Computed values

At the PBEsol0 level, a 2D sheet of tungsten disulphide shows a theoretical minimum direct band gap of 2.958 eV.
According to DFT (LDA), Al2Cr2MoNbC2 (space group P3m1, trigonal) (2:2 superlattice) has a crystal density of 6.383 g/cm3, an average nearest-neighbour interatomic distance of 2.162 Å, a lattice constant a of 2.928 Å, a unit-cell parameter c of 25.99 Å, an average nearest-neighbor distance around Nb (CN = 3) of 2.151 Å and an average nearest-neighbor distance around Mo (CN = 3) of 2.095 Å.